DFT results

When the reaction Ru(EtCp)* + H2 → RuH(EtCp)* + H* (with that H on an atom that held the fragment) on amorphous Si3N4 with 4.3 NH2 and 4.3 NH per nm², carrying the product of N-H* + Ru(EtCp)(dmpd) → N-Ru(EtCp)* + Hdmpd (1.16 nm² cell, gas at 10 Pa) is calculated with transition-state theory on ωB97M-V//r2SCAN+rVV10 (remark: not checked against measurements; a higher saddle may lie on the way; an unconfirmed saddle; from a constrained structure, not a true saddle; includes a rearrangement of the surface; its edge-sharing tetrahedra may be unusually reactive; one patch of a glass that a learned potential made; the precursor's own reaction is doubtful; the reference surface relaxed to a lower form; the slab has a lower form), the activation energy of the reaction from the adsorbed state, from the local Arrhenius slope at 250 °C is 0.84 eV, the log10 of the forward rate constant from the adsorbed state (s⁻¹) at 250 °C is 4.9 and the log10 of the forward rate per site in s⁻¹ at 250 °C, ignoring the reverse reaction is -3.6.
We ran HSE06 on r2SCAN geometries on an O atom (neighbours Zn at 1.94 Å (which has 4 O), Zn at 1.95 Å (4 O), Zn at 2.04 Å (4 O), In at 2.23 Å (3 O); 3.5 Å from the defect) at an O vacancy holding one H (charge -1; as H on metal; the missing O was bonded to 1 In, 1 Ga and 1 Zn; nearest metals In at 1.7 Å, Zn at 1.8 Å, Ga at 2.3 Å, In at 3.7 Å and In at 4.2 Å) in InGaZnO4 (amorphous, low density, 4.75 g/cm³) (remark: such values missed their lab check; a learned potential made the glass; metals trap two of the electrons, and in HSE06 such forms are almost never as stable as charge +1) and found that its C_Q(¹⁷O) is -2.18 MHz and its asymmetry ηQ of the quadrupole coupling tensor is 0.16.